r2SCAN+rVV10 gives wz-ZnO with a cation-site Sr concentration of 4.17% (stress-free, one quasi-random Zn46Sr2O48 cell, uniform polarization reversal through the layered hexagonal structure) (remark: this method missed its lab check; real films switch at far lower fields) an intrinsic coercive field from the path's steepest slope (forward) of 18.4 MV/cm and an intrinsic coercive field from the path's steepest slope (backward) of 18.3 MV/cm. DFT-LDA gives polar orthorhombic (Pca21) ZrO2 with Y on 6.25% of the cation sites and compensating vacancies on 1.56% of the O sites ((111) film at +1% biaxial strain, one quasi-random Zr30Y2O63 cell, uniform polarization reversal with the polar and spacer layers swapping roles) (remark: the same calculation in r2SCAN+rVV10 missed its lab check; real films switch at far lower fields) an intrinsic coercive field from the path's steepest slope (forward) of 6.5 MV/cm and an intrinsic coercive field from the path's steepest slope (backward) of 5.3 MV/cm. GGA-PBEsol gives wz-AlN with a cation-site Lu concentration of 50% (stress-free, one quasi-random Al24Lu24N48 cell, uniform polarization reversal through the layered hexagonal structure) (remark: the same calculation in r2SCAN+rVV10 missed its lab check; real films switch at far lower fields) an intrinsic coercive field from the path's steepest slope (forward) of 9.9 MV/cm and an intrinsic coercive field from the path's steepest slope (backward) of 9.1 MV/cm. r2SCAN+rVV10 predicts that the polar Pca2₁ phase of HfO2 with 3.12 cat.% Ba and compensating vacancies on 1.56% of O sites ((001) film at +3% biaxial strain, one quasi-random Hf31BaO63 cell, uniform polarization reversal with oxygen crossing the cation planes, through Pbcm) (remark: this method missed its lab check; real films switch at far lower fields) has an intrinsic coercive field from the path's steepest slope (forward) of 16.9 MV/cm and an intrinsic coercive field from the path's steepest slope (backward) of 16.6 MV/cm. DFT-LDA gives the polar Pca2₁ phase of Hf0.5Zr0.5O2 with 6.25 cat.% Ga and compensating vacancies on 1.56% of O sites ((001) film at -2% biaxial strain, one quasi-random Hf15Zr15Ga2O63 cell, uniform polarization reversal with oxygen crossing the cation planes, through Pbcm) (remark: the same calculation in r2SCAN+rVV10 missed its lab check; real films switch at far lower fields) an intrinsic coercive field from the path's steepest slope (forward) of 15.6 MV/cm and an intrinsic coercive field from the path's steepest slope (backward) of 14.9 MV/cm. DFT-LDA gives polar orthorhombic (Pca21) HfO2 with La on 3.12% of the cation sites, Al on 3.12% of the cation sites and compensating vacancies on 1.56% of the O sites (stress-free, one quasi-random Hf30LaAlO63 cell, uniform polarization reversal through the tetragonal structure) (remark: the same calculation in r2SCAN+rVV10 missed its lab check; the tetragonal structure is distorted; real films switch at far lower fields) an intrinsic coercive field from the path's steepest slope (forward) of 15.5 MV/cm and an intrinsic coercive field from the path's steepest slope (backward) of 11.0 MV/cm. r²SCAN predicts that wz-AlN with a cation-site Y concentration of 16.7% ((0001) film at -1% biaxial strain, one quasi-random Al40Y8N48 cell, uniform polarization reversal through the layered hexagonal structure) (remark: the same calculation in r2SCAN+rVV10 missed its lab check; real films switch at far lower fields) has an intrinsic coercive field from the path's steepest slope (forward) of 38.8 MV/cm and an intrinsic coercive field from the path's steepest slope (backward) of 38.0 MV/cm. DFT-LDA gives wz-Al0.75Sc0.25N with a cation-site B concentration of 8.33% ((0001) film at 0% biaxial strain, one quasi-random Al32Sc12B4N48 cell, uniform polarization reversal through the layered hexagonal structure) (remark: the same calculation in r2SCAN+rVV10 missed its lab check; real films switch at far lower fields) an intrinsic coercive field from the path's steepest slope (forward) of 18.1 MV/cm and an intrinsic coercive field from the path's steepest slope (backward) of 20.1 MV/cm. r²SCAN predicts that the polar Pca2₁ phase of Hf0.5Zr0.5O2 with 6.25 cat.% Y and compensating vacancies on 1.56% of O sites ((001) film at +2% biaxial strain, one quasi-random Hf15Zr15Y2O63 cell, uniform polarization reversal with oxygen crossing the cation planes, through Pbcm) (remark: the same calculation in r2SCAN+rVV10 missed its lab check; real films switch at far lower fields) has an intrinsic coercive field from the path's steepest slope (forward) of 17.3 MV/cm and an intrinsic coercive field from the path's steepest slope (backward) of 16.7 MV/cm. GGA-PBEsol predicts that the polar Pca2₁ phase of Hf0.5Zr0.5O2 with 6.25 cat.% Ce ((001) film at -1% biaxial strain, one quasi-random Hf15Zr15Ce2O64 cell, uniform polarization reversal through the tetragonal structure) (remark: the same calculation in r2SCAN+rVV10 missed its lab check; real films switch at far lower fields) has an intrinsic coercive field from the path's steepest slope (forward) of 11.6 MV/cm and an intrinsic coercive field from the path's steepest slope (backward) of 11.1 MV/cm. DFT-LDA gives the polar Pca2₁ phase of ZrO2 with 6.25 cat.% Ge ((001) film at +1% biaxial strain, one quasi-random Zr30Ge2O64 cell, uniform polarization reversal through the tetragonal structure) (remark: the same calculation in r2SCAN+rVV10 missed its lab check; the tetragonal structure is distorted; real films switch at far lower fields) an intrinsic coercive field from the path's steepest slope (forward) of 7.8 MV/cm and an intrinsic coercive field from the path's steepest slope (backward) of 6.7 MV/cm. DFT-LDA predicts that wz-AlN with a cation-site Lu concentration of 8.33% ((0001) film at +2% biaxial strain, one quasi-random Al44Lu4N48 cell, uniform polarization reversal through the layered hexagonal structure) (remark: the same calculation in r2SCAN+rVV10 missed its lab check; real films switch at far lower fields) has an intrinsic coercive field from the path's steepest slope (forward) of 24.1 MV/cm and an intrinsic coercive field from the path's steepest slope (backward) of 24.1 MV/cm. DFT-LDA gives HfO2, polar orthorhombic phase (Pca21) (stress-free, uniform polarization reversal with oxygen crossing the cation planes, through Pbcm) (remark: the same calculation in r2SCAN+rVV10 missed its lab check; real films switch at far lower fields) an intrinsic coercive field from the path's steepest slope (forward) of 18.3 MV/cm and an intrinsic coercive field from the path's steepest slope (backward) of 18.2 MV/cm. DFT-LDA gives wurtzite Al0.83Sc0.17N with In on 4.17% of the cation sites (stress-free, one quasi-random Al38Sc8In2N48 cell, uniform polarization reversal through the layered hexagonal structure) (remark: the same calculation in r2SCAN+rVV10 missed its lab check; real films switch at far lower fields) an intrinsic coercive field from the path's steepest slope (forward) of 19.5 MV/cm and an intrinsic coercive field from the path's steepest slope (backward) of 19.5 MV/cm. r2SCAN+rVV10 predicts that polar orthorhombic (Pca21) Hf0.5Zr0.5O2 with Lu on 6.25% of the cation sites and Ta on 6.25% of the cation sites (stress-free, one quasi-random Hf14Zr14Lu2Ta2O64 cell, uniform polarization reversal through the tetragonal structure) (remark: this method missed its lab check; real films switch at far lower fields) has an intrinsic coercive field from the path's steepest slope (forward) of 14.7 MV/cm and an intrinsic coercive field from the path's steepest slope (backward) of 13.4 MV/cm. r²SCAN gives wurtzite AlN co-doped with Ca (8.33% of cation sites) and Si (8.33% of cation sites) ((0001) film at -1% biaxial strain, one quasi-random Al40Ca4Si4N48 cell, uniform polarization reversal through the layered hexagonal structure) (remark: the same calculation in r2SCAN+rVV10 missed its lab check; real films switch at far lower fields) an intrinsic coercive field from the path's steepest slope (forward) of 44.3 MV/cm and an intrinsic coercive field from the path's steepest slope (backward) of 45.0 MV/cm. GGA-PBEsol predicts that the polar Pca2₁ phase of Hf0.5Zr0.5O2 with 3.12 cat.% Ce (stress-free, one quasi-random Zr16Hf15CeO64 cell, uniform polarization reversal with oxygen crossing the cation planes, through Pbcm) (remark: the same calculation in r2SCAN+rVV10 missed its lab check; real films switch at far lower fields) has an intrinsic coercive field from the path's steepest slope (forward) of 15.7 MV/cm and an intrinsic coercive field from the path's steepest slope (backward) of 15.7 MV/cm. DFT-LDA predicts that wz-Al0.75Sc0.25N with a cation-site La concentration of 16.7% ((0001) film at 0% biaxial strain, one quasi-random Al28Sc12La8N48 cell, uniform polarization reversal through the layered hexagonal structure) (remark: the same calculation in r2SCAN+rVV10 missed its lab check; real films switch at far lower fields) has an intrinsic coercive field from the path's steepest slope (forward) of 23.1 MV/cm and an intrinsic coercive field from the path's steepest slope (backward) of 27.1 MV/cm. r2SCAN+rVV10 gives the polar Pca2₁ phase of HfO2 with 18.8 cat.% Sn (stress-free, one quasi-random Hf26Sn6O64 cell, uniform polarization reversal through the tetragonal structure) (remark: this method missed its lab check; the tetragonal structure is distorted; real films switch at far lower fields) an intrinsic coercive field from the path's steepest slope (forward) of 19.7 MV/cm and an intrinsic coercive field from the path's steepest slope (backward) of 17.2 MV/cm. GGA-PBEsol predicts that Ca-doped wurtzite GaN with 6.25% cation substitution and compensating N vacancies on 2.08% of N sites (stress-free, one quasi-random Ga45Ca3N47 cell, uniform polarization reversal through the layered hexagonal structure) (remark: the same calculation in r2SCAN+rVV10 missed its lab check; real films switch at far lower fields) has an intrinsic coercive field from the path's steepest slope (forward) of 38.5 MV/cm and an intrinsic coercive field from the path's steepest slope (backward) of 38.5 MV/cm. r²SCAN predicts that wurtzite GaN co-doped with Ca (16.7% of cation sites) and Si (16.7% of cation sites) (stress-free, one quasi-random Ga32Ca8Si8N48 cell, uniform polarization reversal through the layered hexagonal structure) (remark: the same calculation in r2SCAN+rVV10 missed its lab check; real films switch at far lower fields) has an intrinsic coercive field from the path's steepest slope (forward) of 45.9 MV/cm and an intrinsic coercive field from the path's steepest slope (backward) of 49.7 MV/cm. DFT-LDA gives the polar Pca2₁ phase of ZrO2 with 6.25 cat.% Gd and compensating vacancies on 1.56% of O sites ((111) film at +1% biaxial strain, one quasi-random Zr30Gd2O63 cell, uniform polarization reversal through the tetragonal structure) (remark: the same calculation in r2SCAN+rVV10 missed its lab check; the tetragonal structure is distorted; real films switch at far lower fields) an intrinsic coercive field from the path's steepest slope (forward) of 8.2 MV/cm and an intrinsic coercive field from the path's steepest slope (backward) of 7.8 MV/cm. r2SCAN+rVV10 predicts that wz-Al0.67Sc0.33N with a cation-site In concentration of 8.33% (stress-free, one quasi-random Al28Sc16In4N48 cell, uniform polarization reversal through the layered hexagonal structure) (remark: this method missed its lab check; real films switch at far lower fields) has an intrinsic coercive field from the path's steepest slope (forward) of 14.0 MV/cm and an intrinsic coercive field from the path's steepest slope (backward) of 14.4 MV/cm. r²SCAN predicts that polar orthorhombic (Pca21) HfO2 with Al on 6.25% of the cation sites and compensating vacancies on 1.56% of the O sites ((001) film at -1% biaxial strain, one quasi-random Hf30Al2O63 cell, uniform polarization reversal through the tetragonal structure) (remark: the same calculation in r2SCAN+rVV10 missed its lab check; the tetragonal structure is distorted; real films switch at far lower fields) has an intrinsic coercive field from the path's steepest slope (forward) of 19.0 MV/cm and an intrinsic coercive field from the path's steepest slope (backward) of 8.8 MV/cm.